crystal  space group  system  lab value  theory  remark  result
Au2InSn  P4/mmm  -  -  DFT-PBEsol  -  lowest optical phonon at the zone centre (negative if imaginary) 37.69 cm⁻¹
tetragonal Pd$_{9}$FeTi$_{2}$  No. 123  -  -  EAM (force field)  -  lowest optical phonon at the zone centre (negative if imaginary) 63.64 cm⁻¹
W5Mo7  P2/m  -  -  EAM (force field)  -  lowest optical phonon at the zone centre (negative if imaginary) 112.7 cm⁻¹
trigonal B$_{4}$NP$_{2}$As  No. 156  -  -  DFT-PBEsol  -  lowest optical phonon at the zone centre (negative if imaginary) 98.93 cm⁻¹
cubic As$_{4}$GeS$_{8}$  No. 216  -  -  vdW-DF3-opt2  -  lowest optical phonon at the zone centre (negative if imaginary) 59.85 cm⁻¹
triclinic GaAlZn$_{2}$Ag$_{2}$Te$_{6}$  No. 1  -  -  DFT-PBEsol  -  lowest optical phonon at the zone centre (negative if imaginary) 32.31 cm⁻¹
HfZr3Si2C6  P3m1  -  -  PET-MAD-S 1.6 (machine-learned potential)  -  lowest optical phonon at the zone centre (negative if imaginary) 52.10 cm⁻¹
Ta3PdNi2  P4/mmm  -  -  MACE-MPA-0 (machine-learned potential)  -  lowest optical phonon at the zone centre (negative if imaginary) 62.62 cm⁻¹
tetragonal AuVTi$_{2}$  No. 131  -  -  hybrid DFT (HSE06)  -  lowest optical phonon at the zone centre (negative if imaginary) 102.3 cm⁻¹
Cu5Zn4Pb  P4/mmm  -  -  DFT-PBEsol  -  lowest optical phonon at the zone centre (negative if imaginary) 34.76 cm⁻¹
trigonal Cu$_{2}$Ti$_{2}$Co  No. 164  -  -  EAM (force field)  -  lowest optical phonon at the zone centre (negative if imaginary) 65.17 cm⁻¹
cubic CaGeS$_{2}$  No. 227  -  -  DFT-PBEsol  -  lowest optical phonon at the zone centre (negative if imaginary) 35.04 cm⁻¹; onset of strong absorption (10 per μm) 2.533 eV; reflectance at 589 nm 34.59 %; refractive index at 589 nm 3.851; extinction coefficient at 589 nm 0.140; refractive index at 193 nm 0.675
orthorhombic Cu$_{3}$RuTi$_{4}$  No. 25  -  -  PET-OMat-S (machine-learned potential)  -  lowest optical phonon at the zone centre (negative if imaginary) 93.39 cm⁻¹
hexagonal CsPo  No. 194  -  -  DFT-PBEsol  -  lowest optical phonon at the zone centre (negative if imaginary) 43.97 cm⁻¹
tetragonal Ru$_{6}$Nb$_{2}$Ta$_{3}$Ni  No. 99  -  -  SevenNet-l3i5 (machine-learned potential)  -  lowest optical phonon at the zone centre (negative if imaginary) -91.50 cm⁻¹
monoclinic Zr$_{2}$HfGaN$_{4}$  No. 10  -  -  hybrid DFT (HSE06)  -  lowest optical phonon at the zone centre (negative if imaginary) 97.05 cm⁻¹
tetragonal lithium gallium sulfide (LiGaS$_{2}$)  No. 122  -  -  PET-MAD-S 1.6+D3(BJ) (machine-learned potential)  -  lowest optical phonon at the zone centre (negative if imaginary) 119.3 cm⁻¹
SiO2  P21/c  -2.25% biaxial strain in the (100) plane  unstrained SiO2 (amorphous): electronic permittivity 2.13 (293 K, square of refractive index); unstrained SiO2 (quartz, P3121): refractive index 1.54 (at 633 nm)  DFT-PBEsol  -  lowest optical phonon at the zone centre (negative if imaginary) 13.85 cm⁻¹; mean electronic relative permittivity 2.171; long-wavelength refractive index (mean over directions) 1.473
RuNi6Cu5  Immm  -  -  SevenNet-l3i5 (machine-learned potential)  -  lowest optical phonon at the zone centre (negative if imaginary) 97.03 cm⁻¹
triclinic C$_{16}$H$_{15}$  No. 2  at 2 GPa  -  r²SCAN+D3(BJ)  -  lowest optical phonon at the zone centre (negative if imaginary) 61.03 cm⁻¹
orthorhombic Sn$_{2}$HgMgCu$_{4}$Se$_{4}$Te$_{4}$  No. 38  -  -  PET-OMat-S (machine-learned potential)  -  lowest optical phonon at the zone centre (negative if imaginary) 29.33 cm⁻¹
hexagonal Sn$_{8}$Ru  No. 189  -  -  PET-OMat-S (machine-learned potential)  -  lowest optical phonon at the zone centre (negative if imaginary) 36.98 cm⁻¹
orthorhombic Ga$_{2}$InSb$_{3}$  No. 44  -  -  PET-OMat-S (machine-learned potential)  -  lowest optical phonon at the zone centre (negative if imaginary) 43.43 cm⁻¹
tetragonal xenon dichloride (XeCl$_{2}$)  No. 139  -  -  SevenNet-0+D3(BJ) (machine-learned potential)  doubtful: it relaxed to a cell whose proportions differ from the given one's by over 8%  lowest optical phonon at the zone centre (negative if imaginary) 66.84 cm⁻¹
monoclinic C$_{10}$H$_{8}$I$_{2}$N$_{2}$Pt  No. 15  at 2 GPa  -  rVV10  -  lowest optical phonon at the zone centre (negative if imaginary) 19.07 cm⁻¹
cubic palladium monotelluride (PdTe)  No. 225  +1% biaxial strain in the (001) plane  -  optB88-vdW  -  lowest optical phonon at the zone centre (negative if imaginary) 121.3 cm⁻¹
Nb2VCr  P4/mmm  -  -  DFT (r2SCAN)  -  lowest optical phonon at the zone centre (negative if imaginary) 108.6 cm⁻¹
trigonal Mo$_{2}$TaCN$_{2}$  No. 156  -  -  PET-OMat-S (machine-learned potential)  -  lowest optical phonon at the zone centre (negative if imaginary) 131.2 cm⁻¹
Mg2Si  Fm-3m  +1.6% uniaxial strain along [111]  -  PET-MAD-S 1.6 (machine-learned potential)  -  lowest optical phonon at the zone centre (negative if imaginary) 262.9 cm⁻¹
monoclinic Ru$_{2}$Nb$_{3}$TaSi$_{4}$  No. 8  -  -  PET-OMat-S (machine-learned potential)  -  lowest optical phonon at the zone centre (negative if imaginary) 78.60 cm⁻¹
tetragonal Ga$_{6}$Ni$_{2}$Co$_{3}$Rh  No. 139  -  -  MACE-MPA-0 (machine-learned potential)  -  lowest optical phonon at the zone centre (negative if imaginary) 94.11 cm⁻¹
orthorhombic Au$_{4}$Pd$_{3}$Mn  No. 71  -  -  MACE-MPA-0 (machine-learned potential)  -  lowest optical phonon at the zone centre (negative if imaginary) 64.16 cm⁻¹